Computed values

Within SG4, NiAs-type AuSn (remark: without LO-TO splitting) is found to have a highest-frequency Γ mode without LO–TO splitting of 166 cm-1.
Within r2SCAN+SOC, Fe4Pt5 [No. 139] is found to have a magnetic moment per atom of 1.6 Bohr magnetons per atom.
NaFeS3 [No. 148] ((0001) plane strained biaxially by +2%) was studied in PET-MAD-S 1.6 (machine-learned potential) (remark: doubtful: it relaxed to a cell whose proportions differ from the given one's by over 8%), where its volume per atom equals 19 Å3/atom.
Within GFN1-xTB (tight binding), B3N2P [I-4m2] is found to have an electron effective mass of 1.35 m_0.